DFT (r2SCAN) predicts that Zr2CoNi (P21/m) has a V/N of 16.4 Å³ per atom.
DFT (r2SCAN) predicts that TiAgAl (Cmcm) has a V/N of 16.3 Å³ per atom.
r²SCAN+rVV10 predicts that TlPuTe2 (R-3m) has a V/N of 35.6 Å³ per atom.
DFT (r2SCAN) predicts that Cs3TlNp2O9 (No. 164) has a V/N of 18.8 Å³ per atom.